{"compound": "anatase TiO₂ co-doped with 1 Er and 1 Ta on Ti sites per 16 formula units", "system": "most stable configuration found, fully relaxed cell", "method": "DFT-PBEsol", "remark": "the same calculation in r2SCAN+rVV10 missed its lab check; the rutile cell can't hold a distortion that may lower it; these methods wrongly put other TiO2 phases below rutile", "ΔE vs. rutile [meV per formula unit]": -52.7}
{"compound": "antimony-doped TiO₂ (anatase) with titanium vacancies (Ti sites per 12 f.u.: 4 substituted, 1 empty)", "system": "most stable configuration found, fully relaxed cell", "method": "DFT (LDA)", "remark": "the same calculation in r2SCAN+rVV10 missed its lab check; the rutile cell can't hold a distortion that may lower it; these methods wrongly put other TiO2 phases below rutile", "ΔE vs. rutile [meV per formula unit]": 44.9}